| Crystal | Case | Theory | Remark | Lowest of the three Ar vibrational frequencies with host atoms fixed [cm⁻¹] | Frozen-host Ar vibrational frequency ν2 (second of three in ascending order) [cm⁻¹] | Argon vibrational wavenumber in the fixed host (highest of three modes) [cm⁻¹] |
|---|---|---|---|---|---|---|
| additional Ar atom in a-WSi2 | in one cell, at the highest saddle of the easiest endless path, with nearby atoms W 2.53, Si 2.72, Si 2.76, W 2.78 Å away | r²SCAN | a learned potential made the glass; no mode is imaginary here, as the unstable one also moves the host | 161 | 228 | 261 |